Calculated properties

- Rb3TlLa2In2O8 [C2/m]: PBEsol (remark: doubtful: the cell and its end members may not have kept one structure) energy relative to the composition-weighted average of Rb₂LaInO₄ and Tl₂LaInO₄ in their P2/m forms -0.717 meV per atom